First-principles data

Q: What does r2SCAN+rVV10 give for the (001) surface of PaZr4Ti2MoSe16 (C2/m)?
A: The ionization energy is 5.88 eV.